Computed values

[r2SCAN+rVV10] Hg4(HF)(OH)4F4(001) surface (P2_1): depth of the valence band maximum below the vacuum level in semilocal DFT = 7.00 eV, E_vac − E_CBM (semilocal DFT) = 5.07 eV
[DFT-r2SCAN] takedaite (Ca3(BO3)2): theoretical density = 3.13 g/cc, decomposition energy (negative if stable) = -52 meV/atom, cohesive energy E_c = 6.39 eV per atom [measured: density = 3.1 g/cm³]
[DFT-HSE06] YNb3O6 (P6_322): theoretical bandgap = 2.20 eV
[r2SCAN+rVV10] ScHf2S6 (P-3m1): theoretical density = 4.97 g/cc, decomposition energy (negative if stable) = 142 meV/atom, cohesive energy E_c = 5.69 eV per atom, total DOS at the Fermi energy = 0.23 per eV per atom
[DFT-r2SCAN] RbSrCaNF2 (P3m1): magnetic moment per atom = 0.00 μB/atom
[r2SCAN+rVV10] In2Ge2O7(010) surface (P2_1/c) (remark: about 0.5 eV more on a face of like energy): depth of the valence band maximum below the vacuum level in semilocal DFT = 8.19 eV, E_vac − E_CBM (semilocal DFT) = 5.53 eV
[DFT-r2SCAN] CoCu2In3 (Cmmm): maximum local magnetic moment = 1.20 Bohr magnetons, spontaneous magnetization = 0.00 T, abs(P(E_F)) = 0.00 %, energy change from FM to the most stable non-FM ordering = -42 meV per magnetic atom
[DFT-r2SCAN] Ta5H4S2 (I4/mmm): theoretical bandgap = 0.00 eV
[HSEsol] YGaN2 (Pna2_1): formation energy per atom = -1.11 eV per atom
[r2SCAN, quasi-harmonic to first order] CaSc2O4 (Fd-3m): direction-averaged linear expansion coefficient α_L(300 K) computed with the r2SCAN functional = 7.1 10⁻⁶/K, average linear thermal expansion coefficient from 300 to 1000 K calculated with r2SCAN = 8.6 10⁻⁶/K, r2SCAN-calculated mean Grüneisen constant at room temperature = 1.26, r2SCAN thermal pressure coefficient at room temperature = 3.04 MPa/K
[r2SCAN+rVV10] Rh2Ge3Te3 (R-3): highest hole effective mass in any crystal direction = 0.20 mₑ, vertical energy spacing from the valence band edge to the next band below = 0.99 eV, minimum energy spacing between the highest and second-highest valence bands near the band edge = 0.92 eV, magnitude of the exchange splitting of the valence band edge = 0.00 eV
[RPBE] MnFe5Ge3 (P-31m), (0001) surface (remark: on (0001), next to Fe, Ge and Mn): RPBE activation energy for N2* dissociation = 2.76 eV, RPBE energy barrier for dissociative chemisorption of N2(g) = 2.47 eV, DFT-RPBE energy of side-by-side N2 dissociation products = 1.87 eV, E_TS for N2 dissociation in RPBE = 2.47 eV
[DFT-HSE06] ScB3O6 (P6_3/m): theoretical bandgap = 5.81 eV
[DFT-HSE06] Li2SrSiO4 (I-42m): average volume per atom = 11.1 A^3/atom
[DFT-r2SCAN] BaTb2Rh3Ir3 (P-3m1): average volume per atom = 18.5 A^3/atom
[DFT-r2SCAN] SrCaPrSbO6 (P-1) (remark: 4f moments left out): magnetic moment per atom = 0.00 μB/atom
[DFT-r2SCAN] GdBiV5O14(AsO4) (C2): theoretical density = 4.16 g/cc, decomposition energy (negative if stable) = 58 meV/atom, cohesive energy E_c = 5.57 eV per atom
[DFT-r2SCAN] LaHf2N3 (P-3m1): magnetic moment per atom = 0.00 μB/atom
[DFT-HSE06] Ce7Y2Pt2Pa2O24 (Imm2): theoretical direct gap E_g^dir = 2.12 eV
[DFT-r2SCAN] Ti2TaAl (I4/mmm): formation energy per atom = -0.20 eV per atom
[DFT-r2SCAN] PdSbO4 (P21/c): maximum local magnetic moment = 0.60 Bohr magnetons, spontaneous magnetization = 0.00 T, energy change from FM to the most stable non-FM ordering = -5 meV per magnetic atom
[DFT-r2SCAN] Ca3Pb3Bi6Te16 (R-3m): average volume per atom = 35.0 A^3/atom
[DFT-r2SCAN] OsSi2P4 (Cc): average volume per atom = 16.4 A^3/atom
[DFT-r2SCAN] NiZn5As4 (P-42m): maximum local magnetic moment = 0.55 Bohr magnetons, spontaneous magnetization = 0.00 T, abs(P(E_F)) = 0.00 %, energy change from FM to the most stable non-FM ordering = -20 meV per magnetic atom
[DFT-r2SCAN] Co9Ga8Sn2 (P4/mmm): formation energy per atom = -0.11 eV per atom
[DFT-r2SCAN] SnSi2Se4S2 (Ibam): formation energy per atom = -0.53 eV per atom
[DFT-r2SCAN] Cu6Ge (R-3): theoretical density = 9.03 g/cc, decomposition energy (negative if stable) = 5 meV/atom, cohesive energy E_c = 3.88 eV per atom, total DOS at the Fermi energy = 0.23 per eV per atom
[DFT-r2SCAN] BaCuGa(20-1) surface (C2/m): γ_surf = 0.64 J/m^2
[DFT-r2SCAN] Sc2TlB3 (P-3m1): theoretical density = 6.71 g/cc, cohesive energy E_c = 5.45 eV per atom, total DOS at the Fermi energy = 0.483 per eV per atom
[SCAN] antifluorite Mg2Ge: formation energy per atom = -0.32 eV per atom [measured: formation enthalpy = -115 kJ/mol, or -0.399 eV/atom (CaF2 type (C1), 298 K)]
[r2SCAN+rVV10] Ra5PS3 (Cm): theoretical density = 5.72 g/cc, decomposition energy (negative if stable) = 62 meV/atom, cohesive energy E_c = 4.12 eV per atom, total DOS at the Fermi energy = 0.21 per eV per atom
[r2SCAN+rVV10] Hf2ZrGe3Sb2Te (Pnma): bulk modulus B_0 = 104 GPa